Calculated properties

When the Sn_{Ga}-Cd_{Ga} associate in hexagonal gallium nitride (charge state +1, total spin 1/2, point group approx. Cs) is calculated with DD-PBE0 on HSE06 geometries, the integrated spin density summed over all Cd sites is 0.04 electrons, the integrated spin density summed over all Ga sites is -0.03 electrons, the integrated spin density summed over all N sites is 0.98 electrons and the integrated spin density summed over all Sn sites is 0.00 electrons.